With HSE06-D3(BJ)//r²SCAN+rVV10, we obtain for the reaction PbH2* → Pb vacancy + PbH2(g) at a top Pb atom (originally bonded to 7 F) on β-PbF2(111) (1.35 nm² cell) (remark: not checked against measurements; a state may be metastable; may include a rearrangement of the surface; the vacancy's form may be peculiar to r2SCAN+rVV10) an energy change on desorption of the etch product of 1.97 eV.
With rev-vdW-DF2//r²SCAN+rVV10, we obtain for the reaction Zr(en)* + 4 F* → ZrF4(en)(g) (en = ethylenediamine) at the added Zr atom (originally bonded to 6 F) on β-ZrF4(100) bearing one additional ZrF4 unit (1.54 nm² supercell) (remark: not checked against measurements) an energy change on desorption of the etch product of 2.53 eV.
Calculations on the reaction Si(acac)4* + 4 H* (on O) → Si vacancy holding 4 H + Si(acac)4(g) at a top Si atom (originally bonded to 4 O) on a-SiO2 carrying 1.4 free OH nm⁻² (1.45 nm² supercell) with RPBE//r²SCAN+rVV10 (remark: not checked against measurements; a state may be metastable; another Si also takes a fifth neighbour, which the equation doesn't show; one patch of a glass that a learned potential made; the site is in a strained three-membered ring; the surface is metastable, as it has a lower form) yield an energy change on desorption of the etch product of 0.23 eV.
With HSE06-D3(BJ)//r²SCAN+rVV10, we obtain for the reaction Zn(OH)* + Cl* → Zn vacancy + ZnCl(OH)(g) at a top Zn atom (originally bonded to 4 Cl) on exposed (100) plane of delta-phase ZnCl2 (1.82 nm² supercell) (remark: not checked against measurements) an energy change on desorption of the etch product of 3.15 eV.
With ωB97M-V//r²SCAN+rVV10, we obtain for the reaction In(OiPr)* + 2 F* → In vacancy + InF2(OiPr)(g) at a top In atom (originally bonded to 6 F) on (01-12) InF3 surface (1.17 nm² supercell) (remark: not checked against measurements) an energy change on desorption of the etch product of 5.18 eV.
With ωB97M-V//r²SCAN+rVV10, we obtain for the reaction GaCl3(CH3CN)* + 3 H* (on O) → Ga vacancy holding 3 H + GaCl3(CH3CN)(g) at a top Ga atom (originally bonded to 3 O) on bare β-Ga2O3(010) (1.37 nm² cell) (remark: not checked against measurements; a state may be metastable; the surface is metastable, as it has a lower form) an energy change on desorption of the etch product of 3.00 eV.
Calculations on the reaction Y(acac)3* → Y(acac)3(g) at the added Y atom (originally bonded to 6 F) on YF3(010) with one added YF3 unit (1.66 nm² cell) with RPBE//r²SCAN+rVV10 (remark: not checked against measurements) yield an energy change on desorption of the etch product of -1.17 eV.
With ωB97M-V//r²SCAN+rVV10, we obtain for the reaction Hf(NH3)2* + 4 F* → Hf vacancy + HfF4(NH3)2(g) at a top Hf atom (originally bonded to 6 F; already out on the surface, 6.3 Å from its lattice site) on m-HfO2(-111) fluorinated to 18.3 F per nm² (1.31 nm² cell of a rebuilt version of the surface) (remark: not checked against measurements; the surface has many rebuilt forms, and lower ones may exist; the surface is metastable, as it has a lower form) an energy change on desorption of the etch product of 3.69 eV.
With RPBE//r²SCAN+rVV10, we obtain for the reaction Ni(acnac)2* → Ni vacancy + Ni(acnac)2(g) (acnac = 4-iminopent-2-en-2-olate) at a top Ni atom (originally bonded to 5 Cl) on NiCl2(10-14) (1.44 nm² cell) (remark: not checked against measurements) an energy change on desorption of the etch product of -1.01 eV.
With ωB97M-V//r²SCAN+rVV10, we obtain for the reaction Y(NMe2)* + 2 F* → Y vacancy + YF2(NMe2)(g) at a top Y atom (originally bonded to 3 O and 3 F) on F-covered bixbyite Y2O3(111) with 3.1 F atoms per nm² (1.94 nm² supercell) (remark: not checked against measurements) an energy change on desorption of the etch product of 8.44 eV.
With HSE06-D3(BJ)//r²SCAN+rVV10, we obtain for the reaction Cu(acnac)2* + 2 H* (on O) → Cu vacancy holding 2 H + Cu(acnac)2(g) (acnac = 4-iminopent-2-en-2-olate) at a top Cu atom (originally bonded to 3 O) on bare CuO(111) (1.39 nm² cell) (remark: not checked against measurements; a state may be metastable; another spin state is close in energy; includes a change of distant moments; its electronic state is in doubt; r2SCAN+rVV10 distorts this crystal's cell) an energy change on desorption of the etch product of 2.21 eV.
Calculations on the reaction Sc(CH3COO)2* + F* → Sc vacancy + ScF(CH3COO)2(g) at a top Sc atom (originally bonded to 5 F) on (100) ScF3 at the fivefold site (1.62 nm² supercell) with ωB97M-V//r²SCAN+rVV10 (remark: not checked against measurements; a state may be metastable; includes a rearrangement of the surface; the vacancy's form may be peculiar to r2SCAN+rVV10) yield an energy change on desorption of the etch product of 6.01 eV.
With ωB97M-V//r²SCAN+rVV10, we obtain for the reaction Hf(C2H5)4* → Hf vacancy + Hf(C2H5)4(g) at a top Hf atom (originally bonded to 6 F) on amorphous HfOF2 (1.39 nm² cell) (remark: not checked against measurements; one site of one small amorphous model) an energy change on desorption of the etch product of 2.69 eV.
With rev-vdW-DF2//r²SCAN+rVV10, we obtain for the reaction Sn(OiPr)4* + 4 H* (on O) → Sn vacancy holding 4 H + Sn(OiPr)4(g) at a top Sn atom (originally bonded to 5 O) on clean rutile SnO2(110) surface (1.29 nm² supercell) (remark: not checked against measurements; a state may be metastable; sensitive to the slab's thickness) an energy change on desorption of the etch product of 2.92 eV.
Calculations on the reaction Zr(OH)3* + F* → Zr vacancy + ZrF(OH)3(g) at a top Zr atom (originally bonded to 6 F) on beta-ZrF4 (100) (1.54 nm² supercell) with HSE06-D3(BJ)//r²SCAN+rVV10 (remark: not checked against measurements) yield an energy change on desorption of the etch product of 3.81 eV.
With r²SCAN+rVV10, we obtain for the reaction Sn(acnac)3* + F* → Sn vacancy + SnF(acnac)3(g) (acnac = 4-iminopent-2-en-2-olate) at a top Sn atom (originally bonded to 6 F) on (001) SnF4 surface (1.65 nm² supercell) (remark: not checked against measurements; a state may be metastable) an energy change on desorption of the etch product of 5.14 eV.